Crystal; System; Method; Remark; Closest nonbonded contact between adsorbate Si and surface N [Å]; Largest Δd(Si-F) on adsorption [Å]
SiF4 on the GaN(0001) surface with 3/4 ML NH2 and 1/4 ML NH3 on the top Ga atoms; adsorbed without dissociation, 0.95/nm²; r2SCAN+rVV10; the slab has an unscreened polarization field; 3.14; 0.005